Crystal, Symmetry, Functional, Result, experiment
ottemannite tin sesquisulfide, -, HSE06, calculated direct band gap 1.32 eV; calculated E_gap with SO coupling 1.24 eV, band gap = 1.09 eV
Cd1 Cu1 Sc1 Te4 Tl2, No. 8, r2SCAN, c-axis lattice thermal conductivity at room temperature from the Boltzmann transport equation with r2SCAN 0.29 W/mK, -
Hf3TaC4, Pm-3m, r2SCAN, E_f -1.00 eV per atom, -
Au1 P1 Ra2, No. 225, r2SCAN, magnetic moment per atom 0.00 μB/atom, -